Computed values

Q: What does DFT-PBEsol give for GeSiO4 in #20?
A: The volume is 14.5 Å³ per atom.

Task: estimate the DFT-PBE result for Al6As5P in #157.
Answer: volume 23.0 Å³ per atom

Task: estimate the DFT-r2SCAN result for Mg3HgZn4S8 in #160.
Answer: volume 21.4 Å³ per atom

Task: estimate the PET-OMAD-S (machine-learned potential) result for BiSb3Se2Te4 in #8.
Answer: volume 30.5 Å³ per atom